Simulation summary

1. WHfS4 (Cmm2, No. 35): r²SCAN+D3(BJ) energy of formation -1.18 eV per atom
2. Sr2PdCd (P4/mmm): AM05 density of states within about 0.2 eV of the Fermi level 0.590 states/eV per atom